hybrid DFT (HSE06) gives W substituting for Zr (next to 4 Au, 4 In and 4 Zr) in Zr3Au2In in P4/mmm (1 in 12) (remark: doubtful) a substitution energy of 2.38 eV. PET-OMat-S (machine-learned potential) predicts that Ru substituting for Co (next to 4 Co, 2 Ir and 6 Ni) in IrCo6Ni5 in Cmmm (1 in 18) has a substitution energy of 0.47 eV.